DFT results

- GaP (F-43m) at 6.25% S occupancy of the P site (1.5×10²¹ S atoms per cm³), periodically doped with neutral impurities, r2SCAN cell parameters from before doping, excluding SOC: TASK on r²SCAN geometries (remark: not checked against measurements) dopant scattering potential for electrons (rms matrix element times cell volume, between states 1.15 Å⁻¹ apart and 0.03 eV from the band edge) 82 eV Å³
- GaAlAs2 (P-4m2) with Te on 3.12% of the As sites (6.8×10²⁰ cm⁻³), ordered alloy, periodic array of neutral dopants, at the undoped r2SCAN lattice, no spin-orbit coupling: HSE06 on r²SCAN geometries (remark: not checked against measurements) dopant scattering potential for electrons (rms matrix element times cell volume, between states 1.11 Å⁻¹ apart and 0.00 eV from the band edge) 22 eV Å³
- In-doped Zn2SnO4 (P4122) with 3.12% of the Zn sites substituted (7.7×10²⁰ cm⁻³), neutral dopants periodically arranged on sites of symmetry 2 with 6-fold oxygen coordination, undoped lattice constants from r2SCAN, SOC omitted: LAK on r²SCAN geometries (remark: not checked against measurements; another form is close in energy, and other methods may prefer it) dopant scattering potential for electrons (rms matrix element times cell volume, between states 0.63 Å⁻¹ apart and 1.11 eV from the band edge) 65 eV Å³
- c-SrTiO3:Si (Pm-3m) with Si_Ti on 6.25% of Ti sites, 1.0×10²¹ cm⁻³, periodically doped with neutral impurities, r2SCAN cell parameters from before doping, excluding SOC: LAK on r²SCAN geometries (remark: not checked against measurements) dopant scattering potential for electrons (rms matrix element times cell volume, between states 0.80 Å⁻¹ apart and 0.09 eV from the band edge) 44 eV Å³
- heavily Ge-doped InN (P6₃mc) at a doping level of 4.5×10²⁰ cm⁻³ (1.39% of In replaced), periodically doped with neutral impurities, r2SCAN cell parameters from before doping, excluding SOC: TASK on r²SCAN geometries (remark: not checked against measurements) dopant scattering potential for electrons (rms matrix element times cell volume, between states 0.37 Å⁻¹ apart and 0.90 eV from the band edge) 40 eV Å³
- BAs (F-43m) at 6.25% Te occupancy of the As site (2.3×10²¹ Te atoms per cm³), periodically doped with neutral impurities, r2SCAN cell parameters from before doping, excluding SOC: DFT-r2SCAN (remark: not checked against measurements) dopant scattering potential for electrons (rms matrix element times cell volume, between states 1.31 Å⁻¹ apart and 0.22 eV from the band edge) 8 eV Å³
- InGaZnO4 in the R3m structure with 11.1% V occupancy of the Ga positions (dopant density 1.4×10²¹ cm⁻³), host crystal with unmixed Ga and Zn layers at its undoped r2SCAN lattice constants, regularly spaced neutral dopants on sites with mirror symmetry only, without spin-orbit effects: HSE06 on r²SCAN geometries (remark: not checked against measurements; another form is close in energy, and other methods may prefer it) dopant scattering potential for electrons (rms matrix element times cell volume, between states 0.73 Å⁻¹ apart and 1.51 eV from the band edge) 73 eV Å³
- β-Ga2O3 (C2/m) with substitutional Lu_Ga at a concentration of 1.6×10²¹ cm⁻³ (4.17% of Ga sites), uncharged dopants in a regular array, each next to 6 oxygen atoms, r2SCAN lattice as before doping, mirror-only site symmetry, SOC ignored: LAK on r²SCAN geometries (remark: not checked against measurements) dopant scattering potential for electrons (rms matrix element times cell volume, between states 0.67 Å⁻¹ apart and 1.21 eV from the band edge) 40 eV Å³